DFT results

compound; symmetry; functional; hole mass (harmonic mean over directions) [m_e]
Sr2ZnSeO6; Fm-3m, cubic; sX-LDA; 1.122